First-principles data

We ran ωB97M-V/SMD//B3LYP-D4 on Si–Cl bond cleavage in SiCl2(OH)-Cl via acid hydrolysis with H3O⁺ in water (microsolvated by 3 extra waters, 1 mol/L etchant, associative route) (remark: this method missed its lab check; probably too high, as the hydronium must stay beside the bond) and found that its electronic energy of the product complex relative to the separated reactants is -43.6 kJ/mol.

When the reaction SiH4(g) → SiH3* + H* (dissociative adsorption) at the two atoms of one dimer (bare Ge and bare Ge) on clean Ge0.875Sn0.125(001)-2×1, strained to the lattice of Ge (−1.9%) (2.56 nm² cell) is calculated with RPBE//r2SCAN+rVV10 (remark: r2SCAN+rVV10 missed its lab check on barriers; one random arrangement of the alloy), the activation barrier (from the adsorbed state) is 0.61 eV, the transition-state energy (relative to the separated reactants) is 0.80 eV, the reverse barrier is 1.59 eV and the overall barrier (largest rise from any state to a later one) is 0.80 eV.

We ran HISS on a regular Ga-O bond near the interface of amorphous HfO2 on amorphous InGa3Zn2O8 (2.2 Å into the amorphous InGa3Zn2O8 from interface 1, total charge 0, reaction: Ga-O + HF → Ga-F + H-O) (remark: one path at one site in one model; the bonds that change differ from those named; an end point may not be fully relaxed; more than one step, with one saddle converged; the path dips below its start; not checked against measurements) and found that its forward barrier is 0.72 eV.

We ran HSE06-D3(BJ)//r2SCAN+rVV10 on the reaction SnCl2(g) → SnCl2* (addition to dangling bonds; the Sn atom bridges the two sites) at the two atoms of one dimer (bare Si and bare Si) on otherwise H-passivated Si(001)-(2 × 1) surface (A_cell = 2.36 nm²) (remark: not checked against measurements) and found that its reaction energy (from the separated reactants to the product) is -1.65 eV.

We ran DFT-r2SCAN on an O atom (bonded to 2 In, 1 Ga and 1 Zn; 3.53 Å from the defect) at an O vacancy (charge +2; the missing O was bonded to 4 In; nearest metals In at 2.1 Å, In at 2.4 Å, In at 2.5 Å, In at 2.6 Å and Zn at 3.7 Å) in a-InGaZnO (In:Ga:Zn = 5:1:3) (remark: such values missed their lab check; a learned potential made the glass) and found that its quadrupole coupling C_Q of ¹⁷O is 2.38 MHz and its field-gradient asymmetry η is 0.82.

We ran r2SCAN+rVV10 on PhSH adsorbed on amorphous Si2N2O with 1.7 NH2, 3.4 OH and 3.4 NH per nm² (intact molecule, surface coverage 0.85 nm^-2) (remark: one small patch, and a learned potential made the glass; the surface is metastable, as it has a lower form) and found that its deformation energy of the surface is 0.05 eV, its deformation energy of the adsorbate is 0.01 eV, its interaction energy of the deformed adsorbate and surface is -0.81 eV and its nonlocal dispersion term of the adsorption energy is -0.40 eV.

We ran DFT (LDA) on rutile TiO2 with 1 Al_Ti and 1 H_i per 16-f.u. cell (lowest-energy arrangement identified, zero stress, space group P1, ideal rutile cell setting with a ≤ b) (remark: the same calculation in r2SCAN+rVV10 missed its lab check; the rutile cell can't hold a distortion that may lower it; undoped rutile TiO2 comes out much too soft) and found that its soft-mode frequency along a is 139 cm-1, its soft-mode frequency along b is 80 cm-1, its soft-mode frequency along c is 86 cm-1, its soft-mode share of the ionic permittivity along a is 0.17, its soft-mode share of the ionic permittivity along b is 0.14 and its soft-mode share of the ionic permittivity along c is 0.13.

We ran r2SCAN+rVV10 on the reaction [C5H9O2]* + HfCp(NMe2)3 → NMe2* + [C5H9O2]Hf(C5H5)(NMe2)2* (HfCp(NMe2)3 = (cyclopentadienyl)tris(dimethylamido)hafnium) at a full inhibitor layer of pivalic acid (bound by tBuCOOH + OH* → C5H9O2* + H2O; 3.3 per nm²), less one molecule per cell, on amorphous HfO2 with 6.7 OH per nm² (1.19 nm² cell) (remark: an unconfirmed saddle; one patch of a glass that a learned potential made) and found that its reacting Hf-O distance at the transition state (shorter of two) is 2.43 Å, its reacting Hf-O distance at the transition state (longer of two) is 3.18 Å, its reacting N-Hf distance at the transition state (shorter of two) is 2.19 Å and its reacting N-Hf distance at the transition state (longer of two) is 2.90 Å.

When an O atom (neighbours Ga at 1.86 Å (which has 4 O), Zn at 1.98 Å (4 O), Zn at 2.01 Å (3 O); 3.25 Å from the defect) at an O vacancy (charge +1; the missing O was bonded to 2 Ga and 2 Zn; nearest metals Ga at 1.6 Å, Zn at 1.9 Å, Zn at 2.4 Å, Ga at 2.4 Å and Zn at 3.5 Å) in amorphous InGaZnO4 (a-InGaZnO4) is calculated with LAK on r2SCAN geometries (remark: a learned potential made the glass; this form is never the stable one in HSE06), the net s spin on the atom (in its PAW sphere) is 0.005 electrons and the net p spin on the atom (in its PAW sphere) is 0.049 electrons.

When the fourth intermediate in the aqueous cleavage of the Si-N bond of Si(NH2)2(OH)-NHSiH3 (a cluster model of silicon nitride) by water (helped by acetic acid) (3 further explicit waters, etchant at 1 mol/L, associative path; at this point: adduct) is calculated with ωB97M-V/SMD//B3LYP-D4, the Si-N Wiberg bond order (bond to the leaving group) is 0.67, the intrinsic atomic orbital charge on the central Si is 1.75 e and the intrinsic atomic orbital charge on the leaving N is -1.20 e.

When the gas-phase dissociation InMeF → InMe + F is calculated with r2SCAN-D4//ωB97X-D3(BJ) (remark: not checked against measurements), the bond dissociation energy at 0 K is 3.87 eV.

When an isolated neutral Li–Li atom pair (unrestricted formalism, lowest electronic state obtained) is calculated with scalar-relativistic LDA (remark: unlike r2SCAN's), the net number of unpaired spins (0.5 Å apart) is 0.00, the net number of unpaired spins (0.6 Å apart) is 0.00, the net number of unpaired spins (1.2 Å apart) is 0.00 and the net number of unpaired spins (1.3 Å apart) is 0.00.

When the point defect V_Ga in monoclinic Ga2O3 (Ga sublattice position coordinated by 4 O atoms, mean separation 1.84 Å, total spin magnetization 2 μB (charge state -1), 1 μB (charge state -2), metastable state of the -2 defect) is calculated with DFT-r2SCAN (remark: one charge is never the lowest (negative U); this method missed its lab check), the transition level above valence band (-1/-2) is 1.35 eV and the transition level below conduction band (-1/-2) is 1.68 eV.

When an O atom (in C6MoO6; bonded to C; 5.1 Å above the adsorbate-free surface's top heavy atom) of reacted Mo(CO)6 (turned into C6H2MoNO6 (with NH2 from the slab, on Si)) on amorphous Si3N4 slab terminated by NH2 (4.3 nm⁻²) and NH (4.3 nm⁻²) (at a coverage of 0.86/nm²) is calculated with PBEsol ΔSCF on r2SCAN+rVV10 geometries (remark: its lab check passed, but had no case like this; one small patch, and a learned potential made the glass; the surface is metastable, as it has a lower form; other products may be lower), the core-level O 1s binding energy (from the vacuum level of the adsorbate-free surface, calibrated to one measured line) is 536.79 eV.

We ran r2SCAN on r2SCAN+rVV10 geometries on an N atom (in C2H6N; bonded to 2 C, and to 2 Zn of the surface) of the adsorbed product of the step SiMe3(NMe2) → SiMe3* + NMe2* on clean wurtzite ZnO(10-10) (at a coverage of 0.75/nm²) (remark: the product may have lower forms) and found that its Bader charge of N (ground state) is -1.20 e, its Bader charge of N (with the core hole, counting its charge) is -1.18 e and its adsorbate's gain of Bader electrons with the core hole (which overstates the charge transfer) is 0.38.

We ran r2SCAN ΔSCF on r2SCAN+rVV10 geometries on a C atom (in CH3Ga; bonded to 3 H and Ga) of the adsorbed product of the step O-H* + O-GaMe2* → (O)2GaMe* + CH4 (earlier: GaMe3 binds at O-H and loses Me as CH4) on am-SiO2 with a surface OH concentration of 4.1 per nm² (at a coverage of 0.69/nm²) (remark: not checked against measurements; one small patch, and a learned potential made the glass; the surface is metastable, as it has a lower form; the product may have lower forms) and found that its core-level C 1s binding-energy shift (relative to C bonded to 3 H and Ga in gaseous GaMe3) is 0.80 eV, its initial-state part of the C 1s shift (relative to C bonded to 3 H and Ga in gaseous GaMe3) is 1.50 eV and its final-state (screening) part of the C 1s shift (relative to C bonded to 3 H and Ga in gaseous GaMe3) is -0.70 eV.